DFT results

hydroxylated α-cristobalite SiO<sub>2</sub>(101) (single silanols, 4.9 OH/nm²), band of the O-H stretch of weakly hydrogen-bonded OH bonded to Si (one mode per cell) at the reacting site before the step O-HfCl3* + NH3 → O-HfCl2(NH2)* + HCl (earlier: HfCl4 binds at O-H and loses Cl as HCl), 1.6 nm² supercell | r²SCAN+rVV10 | mean length of the stretching bonds 0.963 Å | Cartesian force constant between the bond's two atoms (along the bond) 49.5 eV/Å² | hydrogen-bond length from H to O 2.48 Å